DFT results

TiBiS2 (P-6m2), +1.8% shear strain between [11-20] and [0001] by PBEsol → density of electronic states g(E) within roughly 0.2 eV on either side of the Fermi level 0.658 states/eV per atom, spin polarization P close to the Fermi level -3.68 %, maximum atom-resolved spin moment 0.247 Bohr magnetons, E_strain 0.124 meV atom⁻¹, shear stress τ 0.111 GPa
Sc2HfIr2 (P-3m1) by PBEsol → density of electronic states g(E) within roughly 0.2 eV on either side of the Fermi level 0.585 states/eV per atom, arithmetic mean of the Voigt and Reuss shear moduli 56.38 GPa, E_Hill 149.8 GPa, C11 227.2 GPa, C12 110.0 GPa, C13 114.2 GPa